r2SCAN+U run on MnNiCa3O6 [R-3c], (11-20)-oriented surface, outermost layer 2 Ca, subsurface 2 O finished: outward displacement of the outermost Ca atoms relative to the slab centre = -0.21 Å